Within PBEsol, hexagonal NbMo$_{2}$N$_{3}$ (P$\bar{6}$, no. 174) is found to have a V/N of 10.8 Å^3/atom.
Within PBE, trigonal B$_{3}$NP$_{2}$ (P3m1, no. 156) ([11$\bar{2}$0] axis strained uniaxially by +0.75%) is found to have a V/N of 9.9 Å^3/atom.